Computed values

## Sc2Hf3Al (Cmmm)
DFT (r2SCAN) results
plasma frequency: 3.05 eV
rms Fermi velocity: 2.71 ×10⁵ m/s
resistivity times mean free path: 15.6 ×10⁻¹⁶ Ω m²
lowest plasma frequency: 2.84 eV
highest plasma frequency: 3.20 eV
resistivity times mean free path along best axis: 13.9 ×10⁻¹⁶ Ω m²

## YPd6In (P4/mmm)
DFT (r2SCAN) results
plasma frequency: 3.80 eV
rms Fermi velocity: 3.68 ×10⁵ m/s
resistivity times mean free path: 15.2 ×10⁻¹⁶ Ω m²
lowest plasma frequency: 3.46 eV
highest plasma frequency: 3.97 eV
resistivity times mean free path along best axis: 14.5 ×10⁻¹⁶ Ω m²

## LaCo2GaC (Cmcm)
DFT (r2SCAN) results
plasma frequency: 2.12 eV
rms Fermi velocity: 1.98 ×10⁵ m/s
resistivity times mean free path: 24.6 ×10⁻¹⁶ Ω m²
lowest plasma frequency: 1.78 eV
highest plasma frequency: 2.55 eV
resistivity times mean free path along best axis: 18.9 ×10⁻¹⁶ Ω m²

## Sc4Co2Pt (R-3m)
DFT (r2SCAN) results
plasma frequency: 3.20 eV
rms Fermi velocity: 3.49 ×10⁵ m/s
resistivity times mean free path: 17.8 ×10⁻¹⁶ Ω m²
lowest plasma frequency: 3.13 eV
highest plasma frequency: 3.32 eV
resistivity times mean free path along best axis: 16.5 ×10⁻¹⁶ Ω m²

## Na6AgBr8 (Fm-3m)
r²SCAN+rVV10 results
plasma frequency: 0.74 eV
rms Fermi velocity: 1.17 ×10⁵ m/s
resistivity times mean free path: 118 ×10⁻¹⁶ Ω m²
spin polarisation of current: -100 %

## ScNbMn4 (R3m)
DFT (r2SCAN) results
plasma frequency: 3.03 eV
rms Fermi velocity: 2.68 ×10⁵ m/s
resistivity times mean free path: 15.8 ×10⁻¹⁶ Ω m²
lowest plasma frequency: 2.98 eV
highest plasma frequency: 3.05 eV
resistivity times mean free path along best axis: 15.3 ×10⁻¹⁶ Ω m²

## Mg2Pd5Zn (Pbam)
DFT (r2SCAN) results
plasma frequency: 4.32 eV
rms Fermi velocity: 6.29 ×10⁵ m/s
resistivity times mean free path: 17.8 ×10⁻¹⁶ Ω m²
lowest plasma frequency: 3.70 eV
highest plasma frequency: 4.78 eV
resistivity times mean free path along best axis: 15.9 ×10⁻¹⁶ Ω m²

## Mg14GaSi (Amm2)
DFT (r2SCAN) results
plasma frequency: 5.00 eV
rms Fermi velocity: 7.58 ×10⁵ m/s
resistivity times mean free path: 15.9 ×10⁻¹⁶ Ω m²
lowest plasma frequency: 4.64 eV
highest plasma frequency: 5.19 eV
resistivity times mean free path along best axis: 15.0 ×10⁻¹⁶ Ω m²

## ZrTi2In4 (I4/mmm)
DFT (r2SCAN) results
plasma frequency: 3.05 eV
rms Fermi velocity: 3.29 ×10⁵ m/s
resistivity times mean free path: 19.1 ×10⁻¹⁶ Ω m²
lowest plasma frequency: 3.01 eV
highest plasma frequency: 3.13 eV
resistivity times mean free path along best axis: 18.4 ×10⁻¹⁶ Ω m²

## Sc2PdSe (Cmcm)
DFT (r2SCAN) results
plasma frequency: 3.49 eV
rms Fermi velocity: 3.73 ×10⁵ m/s
resistivity times mean free path: 16.9 ×10⁻¹⁶ Ω m²
lowest plasma frequency: 1.91 eV
highest plasma frequency: 4.15 eV
resistivity times mean free path along best axis: 12.6 ×10⁻¹⁶ Ω m²

## La2Fe17C2 (C2/m)
DFT (r2SCAN) results
plasma frequency: 1.99 eV
rms Fermi velocity: 1.98 ×10⁵ m/s
resistivity times mean free path: 28.4 ×10⁻¹⁶ Ω m²
lowest plasma frequency: 1.79 eV
highest plasma frequency: 2.29 eV
resistivity times mean free path along best axis: 21.1 ×10⁻¹⁶ Ω m²

## V2Pd9In (P4/mmm)
DFT (r2SCAN) results
plasma frequency: 3.09 eV
rms Fermi velocity: 3.26 ×10⁵ m/s
resistivity times mean free path: 18.8 ×10⁻¹⁶ Ω m²
lowest plasma frequency: 1.40 eV
highest plasma frequency: 3.66 eV
resistivity times mean free path along best axis: 13.8 ×10⁻¹⁶ Ω m²

## ScPtGe (Pnma)
DFT (r2SCAN) results
plasma frequency: 3.97 eV
rms Fermi velocity: 5.39 ×10⁵ m/s
resistivity times mean free path: 17.8 ×10⁻¹⁶ Ω m²
lowest plasma frequency: 3.34 eV
highest plasma frequency: 4.89 eV
resistivity times mean free path along best axis: 11.4 ×10⁻¹⁶ Ω m²

## Ca3ScAl8 (P3m1)
DFT (r2SCAN) results
plasma frequency: 4.18 eV
rms Fermi velocity: 5.26 ×10⁵ m/s
resistivity times mean free path: 16.0 ×10⁻¹⁶ Ω m²
lowest plasma frequency: 4.09 eV
highest plasma frequency: 4.37 eV
resistivity times mean free path along best axis: 14.6 ×10⁻¹⁶ Ω m²

## SrLa2Pd9 (R-3m)
DFT (r2SCAN) results
plasma frequency: 2.47 eV
rms Fermi velocity: 3.36 ×10⁵ m/s
resistivity times mean free path: 30.4 ×10⁻¹⁶ Ω m²
lowest plasma frequency: 1.45 eV
highest plasma frequency: 2.84 eV
resistivity times mean free path along best axis: 23.7 ×10⁻¹⁶ Ω m²

## Ca6Zn5Ge (Cmmm)
DFT (r2SCAN) results
plasma frequency: 4.12 eV
rms Fermi velocity: 5.90 ×10⁵ m/s
resistivity times mean free path: 18.5 ×10⁻¹⁶ Ω m²
lowest plasma frequency: 3.69 eV
highest plasma frequency: 4.40 eV
resistivity times mean free path along best axis: 16.2 ×10⁻¹⁶ Ω m²